MgFe2PdO6 (R3); r²SCAN+U; elastic shear modulus 86 GPa; Young's modulus E 224 GPa
CsCuO (Pnma), temperature: 600, bands: hse06, carriers: holes, doping: 19; AMSET without the carriers' screening of phonons (r²SCAN's bands fitted to HSE06's, with spin-orbit coupling); thermoelectric power from AMSET for 10¹⁹ holes/cm³ at 600 K 495 μV K⁻¹; p-type PF_max (AMSET, 600 K) 5.0 μW/(cm K²); peak thermoelectric power factor (PF) for holes along the most favorable axis calculated with AMSET at 600 K 15.4 μW/(cm K²); p-type power factor anisotropy at 600 K (AMSET, best-axis peak over worst-axis value at the same doping) 1000; maximum p-type thermoelectric figure of merit at 600 K (assumed κ_L) 0.23
AsLi6Pd5(30-1) surface (C2/m); r2SCAN meta-GGA; electron work function 4.03 eV
Re2TiW(0001) surface (R-3m); r2SCAN meta-GGA; electron work function 3.76 eV